iron nickel boride (FeNiB2) (space group I41md) by LDA -> magnetic moment 0.2 Bohr magnetons per atom
Co5Cu intermetallic (space group P-3m1) by PBE -> magnetic moment 1.4 Bohr magnetons per atom
calcium palladium cobalt antimonide (CaPdCoSb2) (space group I-4m2), in the unit cell of CaPdCoAs2 by r²SCAN -> magnetic moment 0.0 Bohr magnetons per atom
V3Mn3Sn2 (space group Pm), at 2.5 GPa by r²SCAN (remark: doubtful) -> magnetic moment 0.8 Bohr magnetons per atom
Ru2PtCuAl2 intermetallic (space group P4mm) by PBE (remark: not the ground state) -> magnetic moment 0.2 Bohr magnetons per atom
Ba2CdOsO6 (space group Fm-3m) by rev-vdW-DF2 -> magnetic moment 0.2 Bohr magnetons per atom
γ-nickel by rSCAN -> magnetic moment 0.7 Bohr magnetons per atom [expt.: saturation moment per atom 0.6 μB (bulk)]
CuCrS2 (space group R-3m) by TPSS -> magnetic moment 0.0 Bohr magnetons per atom
Mn6RuPtN2 (space group P4/mmm), -1% biaxial strain in the (110) plane by PBE (remark: doubtful) -> magnetic moment 1.2 Bohr magnetons per atom
Nb3MoCo8 (space group P-4m2), at 3 GPa by LDA -> magnetic moment 0.0 Bohr magnetons per atom
Ni4MnCu3 intermetallic (space group I4/mmm), +1% (001) biaxial strain by PBE -> magnetic moment 0.6 Bohr magnetons per atom
FeAu7 (space group Im-3m) by PBEsol -> magnetic moment 0.4 Bohr magnetons per atom